{"formula": "TiCoS2", "sg": "P-31m", "xc": "PET-OMat-S (machine-learned potential)", "remark": "doubtful: the cell and its end members may not have kept one structure", "ΔH_mix relative to TiS (P63/mmc) and CoS (P63/mmc) [meV atom⁻¹]": 54.43}
{"formula": "Ti2CoS3", "sg": "P6322", "xc": "r²SCAN", "remark": "not the ground state; doubtful: the cell and its end members may not have kept one structure", "ΔH_mix relative to TiS (P63/mmc) and CoS (P63/mmc) [meV atom⁻¹]": -59.67}
{"formula": "TiCo5S6", "sg": "P-31m", "xc": "LDA", "remark": "doubtful: it includes the strain energy of another functional's geometry", "ΔH_mix relative to TiS (P63/mmc) and CoS (P63/mmc) [meV atom⁻¹]": 31.11}